Relaxed structures from a DFT study of the aqueous cleavage of the Si-O bond of Si(C6H5)(OH)2-OSiH3 (a cluster model of a low-k film or a silane's monolayer) by HF2⁻; 3 further explicit waters

They can include metastable forms and fragments. Learned potentials proposed many of the starting structures.

The reactants' complex (6 C, 2 F, 17 H, 6 O and 2 Si atoms, charge -1, singlet), relaxed in B3LYP-D4 in a continuum of water:
33
pbc="F F F"
O 0.862 -0.324 1.67
Si -0.1 0.855 1.049
O -1.657 0.669 1.502
C 0.126 0.817 -0.792
C -0.98 0.898 -1.662
C -0.809 0.843 -3.05
C 0.474 0.712 -3.592
C 1.584 0.64 -2.743
C 1.41 0.69 -1.358
O 0.353 2.313 1.646
Si 1.214 3.691 1.395
F 0.215 -1.471 3.87
F -1.414 -2.944 3.223
O 1.334 -2.508 0.051
O -1.129 -2.455 -1.172
O -2.607 -1.786 1.081
H 0.637 -0.723 2.56
H -0.225 -2.502 -0.772
H -1.988 0.996 -1.251
H -1.68 0.902 -3.708
H 0.609 0.668 -4.676
H 2.588 0.539 -3.164
H 2.289 0.623 -0.71
H 0.636 4.757 2.246
H 2.634 3.476 1.767
H 1.138 4.092 -0.031
H -2.199 -2.278 1.829
H 1.401 -3.28 0.633
H 1.219 -1.74 0.66
H -1.128 -1.621 -1.669
H -0.632 -2.242 3.545
H -2.111 -2.076 0.277
H -2.064 -0.232 1.344

The products' complex (6 C, 2 F, 17 H, 6 O and 2 Si atoms, charge -1, singlet), relaxed in B3LYP-D4 in a continuum of water:
33
pbc="F F F"
O -2.541 0.941 -0.338
Si -1.426 2.025 -0.815
O -1.142 2.017 -2.421
C 0.138 1.901 0.164
C 1.366 2.341 -0.374
C 2.555 2.206 0.349
C 2.537 1.629 1.624
C 1.327 1.195 2.176
C 0.14 1.33 1.451
O 0.157 -1.945 0.202
Si 0.138 -2.389 1.792
F -2.116 3.464 -0.537
F -1.981 -1.441 -1.096
O 1.933 -0.793 -1.513
O -3.382 -3.187 0.335
O -0.393 -0.474 -3.051
H -2.378 -0.015 -0.596
H -0.829 1.136 -2.778
H 1.396 2.785 -1.372
H 3.498 2.548 -0.084
H 3.467 1.518 2.188
H 1.309 0.745 3.172
H -0.796 0.975 1.889
H -0.806 -1.559 2.579
H 1.516 -2.21 2.303
H -0.255 -3.815 1.943
H -0.702 -1.765 -0.287
H 2.133 0.091 -1.166
H 1.379 -1.212 -0.811
H -2.841 -3.989 0.35
H -2.874 -2.554 -0.23
H 0.486 -0.572 -2.613
H -1.012 -0.93 -2.433

An intermediate (6 C, 2 F, 17 H, 6 O and 2 Si atoms, charge -1, singlet), relaxed in B3LYP-D4 in a continuum of water:
33
pbc="F F F"
O -0.473 0.326 3.35
Si 0.287 0.451 1.847
O 1.106 1.875 1.387
C 0.331 -1.015 0.661
C -0.841 -1.727 0.34
C -0.818 -2.822 -0.53
C 0.387 -3.223 -1.119
C 1.565 -2.525 -0.823
C 1.533 -1.442 0.063
O -1.203 1.103 1.162
Si -2.527 1.761 1.855
F 1.794 -0.081 2.618
F 2.299 1.28 -2.482
O -1.398 1.33 -1.565
O 0.185 -0.42 -3.065
O 0.904 2.679 -1.156
H 0.12 0.011 4.046
H 2.037 1.859 1.654
H -1.795 -1.42 0.775
H -1.742 -3.362 -0.754
H 0.41 -4.073 -1.806
H 2.51 -2.827 -1.282
H 2.465 -0.918 0.289
H -2.196 2.832 2.833
H -3.377 0.752 2.54
H -3.343 2.373 0.772
H 1.005 0.097 -2.918
H -1.35 1.101 -0.605
H -0.002 2.329 -1.383
H -0.93 0.607 -2.043
H 0.338 -1.256 -2.594
H 1.708 1.917 -1.873
H 1.011 2.427 -0.195

An intermediate (6 C, 2 F, 17 H, 6 O and 2 Si atoms, charge -1, singlet), relaxed in B3LYP-D4 in a continuum of water:
33
pbc="F F F"
O -1.925 0.309 -1.738
Si -1.959 0.092 -0.071
O -3.087 0.898 0.864
C -0.557 -0.848 0.735
C 0.031 -0.413 1.938
C 1.054 -1.144 2.55
C 1.525 -2.321 1.956
C 0.959 -2.766 0.755
C -0.076 -2.039 0.159
O -0.983 1.721 0.058
Si -1.598 3.207 0.534
F -2.971 -1.293 -0.223
F 1.29 1.774 -0.598
O 0.482 0.868 -3.016
O 2.19 -1.349 -2.664
O 3.041 -0.19 -0.223
H -2.402 -0.386 -2.216
H -3.908 0.409 1.02
H -0.313 0.512 2.408
H 1.491 -0.792 3.488
H 2.33 -2.89 2.428
H 1.327 -3.681 0.283
H -0.51 -2.407 -0.774
H -1.871 3.242 1.987
H -2.807 3.554 -0.241
H -0.523 4.181 0.225
H 0.089 1.719 -0.24
H -0.409 0.641 -2.666
H 0.903 1.294 -2.237
H 1.543 -0.644 -2.888
H 2.549 -1.046 -1.801
H 2.718 -0.752 0.5
H 2.377 0.539 -0.292
